At the hybrid DFT (HSE06) level, BeHg4Te5 (I-4) shows a frequency of the lowest Γ-point optical mode (negative values denote imaginary frequencies) of 28.47 cm^-1.